Calculated properties

When glassy W-P-Si (24 at.% P and 21 at.% Si, balance W) is calculated with r2SCAN meta-GGA (remark: a learned potential made the glass; this method failed its lab check), the total thermal conductivity (600 K) is 7.38 W/(m K).
When non-crystalline Al<sub>9</sub>La is calculated with r2SCAN meta-GGA (remark: a learned potential made the glass; this method failed its lab check), the total thermal conductivity (100 K) is 4.32 W/(m K), the total thermal conductivity (150 K) is 6.42 W/(m K), the total thermal conductivity (200 K) is 8.51 W/(m K), the total thermal conductivity (250 K) is 10.6 W/(m K), the total thermal conductivity (400 K) is 17.0 W/(m K) and the total thermal conductivity (500 K) is 21.3 W/(m K).